First-principles data

PdNiSi2 (space group Pmn21), (100) surface, 8.5 Å film | r2SCAN+rVV10 | density of states within about 0.2 eV of the Fermi level 0.376 states/eV per atom
orthorhombic CoFe (space group Cmmm), (010) facet, 8.0 Å film | DFT-LDA | density of states within about 0.2 eV of the Fermi level 1.157 states/eV per atom | spin polarisation near the Fermi level -62.84 % | largest spin moment on one atom 2.711 μB
hexagonal Pt2Si3 (space group P6_3/mmc), (0001) facet, 12.1 Å film | DFT-LDA | density of states within about 0.2 eV of the Fermi level 0.305 states/eV per atom
cubic MnS (space group Fm-3m), (001) facet, 7.4 Å film | DFT (PBEsol) (remark: not the ground state) | density of states within about 0.2 eV of the Fermi level 0.431 states/eV per atom | spin polarisation near the Fermi level -2.82 % | largest spin moment on one atom 4.099 μB